First-principles data

Task: estimate the PBEsol ΔSCF on r²SCAN+rVV10 geometries result for a Cl atom (bonded to Si; accepting an H bond from O) of intact adsorbed SiMeCl3 on hydroxylated monoclinic HfO2(-111) surface (2.3 terminal OH/nm², 2.3 bridging OH/nm²) (coverage 0.76 per nm²) (remark: its lab check passed, but had no case like this; at best metastable, as a reacted form is lower).
Answer: Cl 2p3/2 BE (vs. E_vac of the adsorbate-free surface, one-point calibration to experiment) 204.07 eV